Computed values

With DFT-r2SCAN, we obtain for TlVO3 (thallium vanadium oxide) (Pbcm) an electron self-trapping energy of 0.59 eV, a self-trapped electron level depth of 1.48 eV and an electron polaron hopping barrier of 0.08 eV.

Calculations on LiTiO(PO4) (Pna2_1) with DFT-r2SCAN yield an electron self-trapping energy of 0.91 eV, a self-trapped electron level depth of 2.06 eV and a Ti-site electron polaron level below the conduction band edge of 2.06 eV.